DFT results

SiH2I2(ads) → SiHI2(ads) + H(ads) on Si-terminated NbSi2(10-12), N(CH3)2-precovered at 3.9 nm⁻², 1.53 nm² cell; r2SCAN+rVV10//rev-vdW-DF2 (remark: the same calculation in rev-vdW-DF2 missed its lab check on clean surfaces' barriers; the surface itself rearranges; the layer rearranges into a higher form than its reference, and a lower one may exist; any barrier to entering the layer is left out; only an estimate, as no saddle converged); E_TS − E(gas-phase reactant): -0.06 eV
reaction Rh(C2H4)2(acac)* → Rh(CH3C(O)CHC(CH2)O)(C2H4)2* + H* on Rh(211) precovered with 7.9 O per nm², 1.78 nm² cell, acac: acetylacetonate; rev-vdW-DF2 (remark: this method missed its lab check on clean surfaces' barriers; the surface itself rearranges; it binds differently on the clean surface); change in apparent activation energy relative to the clean surface, both measured from the gas phase: 2.29 eV
fluorinated ZnO(10-10) (wurtzite, rearranged, with F) following O → 2 F substitution at 0.7 sites/nm², reaction O(surface) + 2 HF(g) → 2 F(surface) + H2O(g), 1.34 nm² cell; rev-vdW-DF2//r2SCAN+rVV10 (remark: not checked against measurements); average ΔE of reaction over the coverage range from zero to the present coverage: -0.61 eV
TiO2 in the rutile structure with Ti partially replaced by Zn and Ta (2 and 4, respectively, in 12 formula units), lowest arrangement found, stress-free, space group Cmmm, the ideal rutile cell's axes a ≤ b, single domain at 0 K and fixed strain; LDA (remark: the same calculation in r2SCAN+rVV10 missed its lab check; undoped rutile TiO2 comes out much too soft); orientationally averaged static dielectric constant: 97.6; zero-frequency relative permittivity along a: 108; ε_b(0): 108; static ε_r along c: 76.3